DFT results

Compound & Space group & Case & Method & Remark & Total magnetic moment per atom [μB/atom] \\
\hline
CoAu$_2$CuGe$_2$ & C2/m, No. 12 & at the lattice parameters of CoAu$_2$CuSn$_2$ & SOGGA & - & 0.0 \\
Al$_2$CuInO$_5$ & P3m1, No. 156 & - & rev-vdW-DF2 & - & 0.0 \\
IrRh$_2$Fe$_3$Cu$_2$ & Fmmm, No. 69 & - & PBEsol & - & 1.3 \\
TiCoCu & I4mm, No. 107 & - & vdW-DF-cx & - & 0.1 \\
Li2PbCrO4 & I-42m & - & OFR2 & - & 0.2 \\
UPt$_2$Si$_2$ & P4/nmm, No. 129 & - & OFR2 & - & 0.4 \\
MgMn$_2$Rh$_3$ & P4/mmm, No. 123 & - & r2SCAN & - & 1.4 \\
Mn$_2$RuC$_6$P$_6$ & P$\bar{3}$1m, No. 162 & - & HSE12s & - & 0.0 \\
LaCoZn$_3$ & Pm$\bar{3}$m, No. 221 & 15 GPa & PBEsol & - & 0.0 \\
TaWCo$_3$Cu & R3m, No. 160 & - & LDA & - & 0.0 \\
FeGe$_2$ & P4/mmm, No. 123 & ferromagnetic (110) planes stacked antiferromagnetically & AM05 & - & 0.0 \\
MnCrF$_6$ & R$\bar{3}$, No. 148 & - & HSE06 & - & 0.9 \\
CaMn$_2$Bi$_2$ & P$\bar{3}$m1, No. 164 & - & HSE06 & not the ground state & 2.0 \\
Sr$_2$CuF$_6$ & Cmce, No. 64 & uniaxial [100] strain of -1% & HSE06 & - & 0.1 \\
WCo$_7$ & Fm$\bar{3}$m, No. 225 & at the lattice parameters of WCu$_7$ & optB88-vdW & - & 1.0 \\
Ni2Mo3O8 & P63mc & -2% biaxial strain in the (0001) plane & r2SCAN & doubtful: this method may have relaxed the cell to another structure than the given one & 0.3 \\